{"formula": "the gas-phase protolysis SiHCl3 + (CH3)2NNH2 → SiCl3NHN(CH3)2 + H2", "xc": "ωB97M-V//ωB97X-D3(BJ)", "transmission coefficient κ (Eckart tunneling, highest TS, 100 °C)": 7.7, "transmission coefficient κ (Eckart tunneling, highest TS, 200 °C)": 2.9, "transmission coefficient κ (Eckart tunneling, highest TS, 300 °C)": 2, "transmission coefficient κ (Eckart tunneling, highest TS, 400 °C)": 1.6}
{"formula": "the gas-phase silylation VOCl3 + SiH4 → VO(SiH3)Cl2 + HCl", "xc": "ωB97M-V//ωB97X-D3(BJ)", "transmission coefficient κ (Eckart tunneling, highest TS, 100 °C)": 1.2, "transmission coefficient κ (Eckart tunneling, highest TS, 200 °C)": 1.1, "transmission coefficient κ (Eckart tunneling, highest TS, 300 °C)": 1.1, "transmission coefficient κ (Eckart tunneling, highest TS, 400 °C)": 1.1}
{"formula": "the gas-phase reaction SiCl(CH3)3 + Si(OH)(OSiH3)3 → Si(CH3)3(OSi(OSiH3)3) + HCl", "case": "second reactant: a molecular model of a lone silanol; surface modeled: silica", "xc": "ωB97M-V//ωB97X-D3(BJ)", "transmission coefficient κ (Eckart tunneling, highest TS, 100 °C)": 1, "transmission coefficient κ (Eckart tunneling, highest TS, 200 °C)": 1, "transmission coefficient κ (Eckart tunneling, highest TS, 300 °C)": 1, "transmission coefficient κ (Eckart tunneling, highest TS, 400 °C)": 1}
{"formula": "Al(C2H5)3 + AlH3 → AlH(C2H5)2 + AlH2(C2H5) (gas-phase ligand exchange)", "xc": "ωB97M-V//ωB97X-D3(BJ)", "transmission coefficient κ (Eckart tunneling, highest TS, 100 °C)": 1, "transmission coefficient κ (Eckart tunneling, highest TS, 200 °C)": 1, "transmission coefficient κ (Eckart tunneling, highest TS, 300 °C)": 1, "transmission coefficient κ (Eckart tunneling, highest TS, 400 °C)": 1}
{"formula": "the gas-phase reaction Hf(CH3O)3Cp + cyclo[OSiH2OSiH2OSiH2] → Hf(OSiH2OSiH2OSiH2OCH3)(CH3O)2Cp", "case": "second reactant: a molecular model of a siloxane ring of three Si; surface modeled: silica", "xc": "ωB97M-V//ωB97X-D3(BJ)", "transmission coefficient κ (Eckart tunneling, highest TS, 100 °C)": 1, "transmission coefficient κ (Eckart tunneling, highest TS, 200 °C)": 1, "transmission coefficient κ (Eckart tunneling, highest TS, 300 °C)": 1, "transmission coefficient κ (Eckart tunneling, highest TS, 400 °C)": 1}
{"formula": "gas-phase reaction MoOF4 + cyclo[NHSiH2NHSiH2] → MoO(NHSiH2NHSiH2F)F3", "case": "second reactant: a molecular model of a silazane ring of two Si; surface modeled: silicon nitride", "xc": "ωB97M-V//ωB97X-D3(BJ)", "transmission coefficient κ (Eckart tunneling, highest TS, 100 °C)": 1, "transmission coefficient κ (Eckart tunneling, highest TS, 200 °C)": 1, "transmission coefficient κ (Eckart tunneling, highest TS, 300 °C)": 1, "transmission coefficient κ (Eckart tunneling, highest TS, 400 °C)": 1}
{"formula": "gas-phase oxidative addition Ru(dmbd)(CO)2 + CH3OH → RuH(CH3O)(dmbd)(CO)2", "case": "dmbd: 2,3-dimethylbutadiene", "xc": "ωB97M-V//ωB97X-D3(BJ)", "transmission coefficient κ (Eckart tunneling, highest TS, 100 °C)": 2.3, "transmission coefficient κ (Eckart tunneling, highest TS, 200 °C)": 1.6, "transmission coefficient κ (Eckart tunneling, highest TS, 300 °C)": 1.4, "transmission coefficient κ (Eckart tunneling, highest TS, 400 °C)": 1.3}
{"formula": "the gas-phase addition MoOF4 + H2 → MoH(OH)F4", "xc": "ωB97M-V//ωB97X-D3(BJ)", "transmission coefficient κ (Eckart tunneling, highest TS, 100 °C)": 7.9, "transmission coefficient κ (Eckart tunneling, highest TS, 200 °C)": 3, "transmission coefficient κ (Eckart tunneling, highest TS, 300 °C)": 2, "transmission coefficient κ (Eckart tunneling, highest TS, 400 °C)": 1.6}
{"formula": "the gas-phase abstraction RuCl2(CO)3 + H → RuCl(CO)3 + HCl", "xc": "ωB97M-V//ωB97X-D3(BJ)", "transmission coefficient κ (Eckart tunneling, highest TS, 100 °C)": 1, "transmission coefficient κ (Eckart tunneling, highest TS, 200 °C)": 1, "transmission coefficient κ (Eckart tunneling, highest TS, 300 °C)": 1, "transmission coefficient κ (Eckart tunneling, highest TS, 400 °C)": 1}
{"formula": "protonolysis reaction IrF6 + CH3CH(CH3)OH → Ir(CH3CH(CH3)O)F5 + HF in the gas phase", "xc": "ωB97M-V//ωB97X-D3(BJ)", "transmission coefficient κ (Eckart tunneling, highest TS, 100 °C)": 1, "transmission coefficient κ (Eckart tunneling, highest TS, 200 °C)": 1, "transmission coefficient κ (Eckart tunneling, highest TS, 300 °C)": 1, "transmission coefficient κ (Eckart tunneling, highest TS, 400 °C)": 1}
{"formula": "the gas-phase silylation WOCl4 + SiH4 → WO(SiH3)Cl3 + HCl", "xc": "ωB97M-V//ωB97X-D3(BJ) (ωB97X-V for some structures)", "transmission coefficient κ (Eckart tunneling, highest TS, 100 °C)": 1.7, "transmission coefficient κ (Eckart tunneling, highest TS, 200 °C)": 1.4, "transmission coefficient κ (Eckart tunneling, highest TS, 300 °C)": 1.2, "transmission coefficient κ (Eckart tunneling, highest TS, 400 °C)": 1.2}
{"formula": "the gas-phase reaction Mo(MeCp)(CO)(NO) + cyclo[NHSiH2NHSiH2] → MoH(cyclo[NSiH2NHSiH2])(MeCp)(CO)(NO)", "case": "second reactant: a molecular model of a silazane ring of two Si; surface modeled: silicon nitride", "xc": "ωB97M-V//ωB97X-D3(BJ)", "transmission coefficient κ (Eckart tunneling, highest TS, 100 °C)": 1, "transmission coefficient κ (Eckart tunneling, highest TS, 200 °C)": 1, "transmission coefficient κ (Eckart tunneling, highest TS, 300 °C)": 1, "transmission coefficient κ (Eckart tunneling, highest TS, 400 °C)": 1}
{"formula": "the gas-phase oxidative addition RhCl(PF3)2 + CH3CH2I → Rh(C2H5)ClI(PF3)2", "xc": "ωB97M-V//ωB97X-D3(BJ)", "transmission coefficient κ (Eckart tunneling, highest TS, 100 °C)": 1.1, "transmission coefficient κ (Eckart tunneling, highest TS, 200 °C)": 1, "transmission coefficient κ (Eckart tunneling, highest TS, 300 °C)": 1, "transmission coefficient κ (Eckart tunneling, highest TS, 400 °C)": 1}
{"formula": "gas-phase ligand exchange Ru(C2H5)Cp(CO)2 + Al(CH3)3 → Ru(CH3)Cp(CO)2 + Al(C2H5)(CH3)2", "xc": "ωB97M-V//ωB97X-D3(BJ)", "transmission coefficient κ (Eckart tunneling, highest TS, 100 °C)": 1, "transmission coefficient κ (Eckart tunneling, highest TS, 200 °C)": 1, "transmission coefficient κ (Eckart tunneling, highest TS, 300 °C)": 1, "transmission coefficient κ (Eckart tunneling, highest TS, 400 °C)": 1}
{"formula": "SiH3N(CH3)2 + SiH2I2 → SiH3I + SiH2IN(CH3)2 (gas-phase ligand exchange)", "xc": "ωB97M-V//ωB97X-D3(BJ)", "transmission coefficient κ (Eckart tunneling, highest TS, 100 °C)": 1, "transmission coefficient κ (Eckart tunneling, highest TS, 200 °C)": 1, "transmission coefficient κ (Eckart tunneling, highest TS, 300 °C)": 1, "transmission coefficient κ (Eckart tunneling, highest TS, 400 °C)": 1}
{"formula": "gas-phase ligand exchange Rh(cod)Cp + AlH3 → RhH(cod) + AlH2Cp", "case": "cod: 1,5-cyclooctadiene", "xc": "ωB97M-V//ωB97X-D3(BJ)", "transmission coefficient κ (Eckart tunneling, highest TS, 100 °C)": 1, "transmission coefficient κ (Eckart tunneling, highest TS, 200 °C)": 1, "transmission coefficient κ (Eckart tunneling, highest TS, 300 °C)": 1, "transmission coefficient κ (Eckart tunneling, highest TS, 400 °C)": 1}
{"formula": "ZrF4 + SiH4 → Zr(SiH3)F3 + HF (silylation, gas phase)", "xc": "ωB97M-V//ωB97X-D3(BJ)", "transmission coefficient κ (Eckart tunneling, highest TS, 100 °C)": 1, "transmission coefficient κ (Eckart tunneling, highest TS, 200 °C)": 1, "transmission coefficient κ (Eckart tunneling, highest TS, 300 °C)": 1, "transmission coefficient κ (Eckart tunneling, highest TS, 400 °C)": 1}
{"formula": "gas-phase abstraction from BBr3 by SiH3 to form BBr2 and SiH3Br", "xc": "ωB97M-V//ωB97X-D3(BJ)", "transmission coefficient κ (Eckart tunneling, highest TS, 100 °C)": 1, "transmission coefficient κ (Eckart tunneling, highest TS, 200 °C)": 1, "transmission coefficient κ (Eckart tunneling, highest TS, 300 °C)": 1, "transmission coefficient κ (Eckart tunneling, highest TS, 400 °C)": 1}
{"formula": "the gas-phase ligand exchange TaI5 + Al(C2H5)3 → Ta(C2H5)I4 + Al(C2H5)2I", "xc": "ωB97M-V//ωB97X-D3(BJ)", "transmission coefficient κ (Eckart tunneling, highest TS, 100 °C)": 1, "transmission coefficient κ (Eckart tunneling, highest TS, 200 °C)": 1, "transmission coefficient κ (Eckart tunneling, highest TS, 300 °C)": 1, "transmission coefficient κ (Eckart tunneling, highest TS, 400 °C)": 1}
{"formula": "gas-phase addition Mo((CH3)3CN)2(N(CH3)2)2 + H2O → Mo((CH3)3CNH)((CH3)3CN)(N(CH3)2)2(OH)", "xc": "ωB97M-V//ωB97X-D3(BJ)", "transmission coefficient κ (Eckart tunneling, highest TS, 100 °C)": 3.2, "transmission coefficient κ (Eckart tunneling, highest TS, 200 °C)": 2, "transmission coefficient κ (Eckart tunneling, highest TS, 300 °C)": 1.6, "transmission coefficient κ (Eckart tunneling, highest TS, 400 °C)": 1.4}
{"formula": "gas-phase abstraction Ru(cymene)(chd) + OH → Ru(cyclo[C(CH(CH3)2)CHCHC(CH2)CHCH])(chd) + H2O", "case": "chd: 1,3-cyclohexadiene, cymene: p-cymene", "xc": "ωB97M-V//ωB97X-D3(BJ)", "transmission coefficient κ (Eckart tunneling, highest TS, 100 °C)": 1, "transmission coefficient κ (Eckart tunneling, highest TS, 200 °C)": 1, "transmission coefficient κ (Eckart tunneling, highest TS, 300 °C)": 1, "transmission coefficient κ (Eckart tunneling, highest TS, 400 °C)": 1}
{"formula": "SnCl4 + Zn(C2H5)2 → Sn(C2H5)Cl3 + Zn(C2H5)Cl (gas-phase ligand exchange)", "xc": "ωB97M-V//ωB97X-D3(BJ)", "transmission coefficient κ (Eckart tunneling, highest TS, 100 °C)": 1, "transmission coefficient κ (Eckart tunneling, highest TS, 200 °C)": 1, "transmission coefficient κ (Eckart tunneling, highest TS, 300 °C)": 1, "transmission coefficient κ (Eckart tunneling, highest TS, 400 °C)": 1}
{"formula": "addition MoOF4(g) + BCl3(g) → Mo(BCl2O)ClF4(g)", "xc": "ωB97M-V//ωB97X-D3(BJ)", "transmission coefficient κ (Eckart tunneling, highest TS, 100 °C)": 1, "transmission coefficient κ (Eckart tunneling, highest TS, 200 °C)": 1, "transmission coefficient κ (Eckart tunneling, highest TS, 300 °C)": 1, "transmission coefficient κ (Eckart tunneling, highest TS, 400 °C)": 1}
{"formula": "gas-phase reaction MoCl5 + SiH3NHSiH3 → Mo(N(SiH3)2)Cl4 + HCl", "case": "second reactant: a molecular model of an imide bridge; surface modeled: silicon nitride", "xc": "ωB97M-V//ωB97X-D3(BJ) (ωB97X-V for some structures)", "transmission coefficient κ (Eckart tunneling, highest TS, 100 °C)": 1.7, "transmission coefficient κ (Eckart tunneling, highest TS, 200 °C)": 1.4, "transmission coefficient κ (Eckart tunneling, highest TS, 300 °C)": 1.3, "transmission coefficient κ (Eckart tunneling, highest TS, 400 °C)": 1.2}
{"formula": "SnCl4 + Si2H6 → SnHCl3 + SiH3SiH2Cl (gas-phase ligand exchange)", "xc": "ωB97M-V//ωB97X-D3(BJ)", "transmission coefficient κ (Eckart tunneling, highest TS, 100 °C)": 1.1, "transmission coefficient κ (Eckart tunneling, highest TS, 200 °C)": 1, "transmission coefficient κ (Eckart tunneling, highest TS, 300 °C)": 1, "transmission coefficient κ (Eckart tunneling, highest TS, 400 °C)": 1}
{"formula": "gas-phase silylation Al(CH3CH(CH3)O)(CH3)2 + SiH4 → Al(CH3CH(CH3)O)(SiH3)(CH3) + CH4", "xc": "ωB97M-V//ωB97X-D3(BJ)", "transmission coefficient κ (Eckart tunneling, highest TS, 100 °C)": 5.4, "transmission coefficient κ (Eckart tunneling, highest TS, 200 °C)": 2.5, "transmission coefficient κ (Eckart tunneling, highest TS, 300 °C)": 1.8, "transmission coefficient κ (Eckart tunneling, highest TS, 400 °C)": 1.5}
{"formula": "the gas-phase abstraction MoCl4 + CH3 → MoCl3 + CH3Cl", "xc": "ωB97M-V//ωB97X-D3(BJ)", "transmission coefficient κ (Eckart tunneling, highest TS, 100 °C)": 1.2, "transmission coefficient κ (Eckart tunneling, highest TS, 200 °C)": 1.1, "transmission coefficient κ (Eckart tunneling, highest TS, 300 °C)": 1.1, "transmission coefficient κ (Eckart tunneling, highest TS, 400 °C)": 1.1}
{"formula": "gas-phase reaction Al(CH3CH(CH3)O)(CH3)2 + cyclo[NHSiH2NHSiH2] → Al(cyclo[NSiH2NHSiH2])(CH3)2 + CH3CH(CH3)OH", "case": "second reactant: a molecular model of a silazane ring of two Si; surface modeled: silicon nitride", "xc": "ωB97M-V//ωB97X-D3(BJ)", "transmission coefficient κ (Eckart tunneling, highest TS, 100 °C)": 1, "transmission coefficient κ (Eckart tunneling, highest TS, 200 °C)": 1, "transmission coefficient κ (Eckart tunneling, highest TS, 300 °C)": 1, "transmission coefficient κ (Eckart tunneling, highest TS, 400 °C)": 1}
{"formula": "gas-phase abstraction Ru(C2H5)Cp(CO)2 + CH3 → Ru(CH3CH)Cp(CO)2 + CH4", "xc": "ωB97M-V//ωB97X-D3(BJ)", "transmission coefficient κ (Eckart tunneling, highest TS, 100 °C)": 6.5, "transmission coefficient κ (Eckart tunneling, highest TS, 200 °C)": 3, "transmission coefficient κ (Eckart tunneling, highest TS, 300 °C)": 2.1, "transmission coefficient κ (Eckart tunneling, highest TS, 400 °C)": 1.7}
{"formula": "gas-phase reaction Ru(chd)(CO)2 + SiF(OH)(OSiH3)2 → RuH(OSiF(OSiH3)2)(chd)(CO)2", "case": "second reactant: a molecular model of a silanol beside a fluoride; surface modeled: silica; chd: 1,3-cyclohexadiene", "xc": "ωB97M-V//ωB97X-D3(BJ)", "transmission coefficient κ (Eckart tunneling, highest TS, 100 °C)": 2.7, "transmission coefficient κ (Eckart tunneling, highest TS, 200 °C)": 1.8, "transmission coefficient κ (Eckart tunneling, highest TS, 300 °C)": 1.5, "transmission coefficient κ (Eckart tunneling, highest TS, 400 °C)": 1.3}
{"formula": "gas-phase ligand exchange Cu(iPr-amd) + Al(CH3)2Cl → CuCl + Al(iPr-amd)(CH3)2", "case": "iPr-amd: N,N'-diisopropylacetamidinate", "xc": "ωB97M-V//ωB97X-D3(BJ)", "transmission coefficient κ (Eckart tunneling, highest TS, 100 °C)": 1, "transmission coefficient κ (Eckart tunneling, highest TS, 200 °C)": 1, "transmission coefficient κ (Eckart tunneling, highest TS, 300 °C)": 1, "transmission coefficient κ (Eckart tunneling, highest TS, 400 °C)": 1}
{"formula": "gas-phase abstraction from MoI4 by SiH3 to form MoI3 and SiH3I", "xc": "ωB97M-V//ωB97X-D3(BJ)", "transmission coefficient κ (Eckart tunneling, highest TS, 100 °C)": 1, "transmission coefficient κ (Eckart tunneling, highest TS, 200 °C)": 1, "transmission coefficient κ (Eckart tunneling, highest TS, 300 °C)": 1, "transmission coefficient κ (Eckart tunneling, highest TS, 400 °C)": 1}